| Crystal | Method | Hole barrier from Bi2Sn2O7 into Si [eV] | Electron barrier from Si into Bi2Sn2O7 [eV] |
|---|---|---|---|
| Bi2Sn2O7(110) on Si(110) | r²SCAN+rVV10 with HSE06 band edges | -2.59 | -0.191 |